DFT results

When randomly distributed substitutional Ta on Al sites in cubic AlNi (Pm-3m, no. 221) (11.8 per 100 lattice sites, or 24% of the Al sites, begun with parallel moments, atoms at rest, averaged over directions) is calculated with PBEsol + Kubo-Greenwood, the single-spin-channel residual resistivity ρ_0 (spin parallel to the initial magnetisation) is 220 μΩ·cm and the residual resistivity ρ_↓ of the spin channel antiparallel to the initial magnetic moments is 220 μΩ·cm.

We ran LDA + Kubo-Greenwood on PBEsol geometries on randomly distributed substitutional Co on Al sites in cubic AlCo (Pm-3m, no. 221) (2.8 per 100 lattice sites, or 6% of the Al sites, begun with parallel moments, atoms at rest, averaged over directions) (remark: the extrapolation to zero broadening is over 20% unsure) and found that its single-spin-channel residual resistivity ρ_0 (spin parallel to the initial magnetisation) is 100 μΩ·cm and its residual resistivity ρ_↓ of the spin channel antiparallel to the initial magnetic moments is 300 μΩ·cm.

We ran r2SCAN + Kubo-Greenwood on PBEsol geometries on antisite disorder in Cr3Si (Pm-3n) (long-range order parameter 0.75, where 1 is ordered and 0 random, begun with parallel moments, atoms at rest, averaged over directions) (remark: not checked against measurements; some moments ended antiparallel, which may not be the lowest order; this functional tends to overestimate metals' moments) and found that its single-spin-channel residual resistivity ρ_0 (spin parallel to the initial magnetisation) is 210 μΩ·cm and its residual resistivity ρ_↓ of the spin channel antiparallel to the initial magnetic moments is 200 μΩ·cm.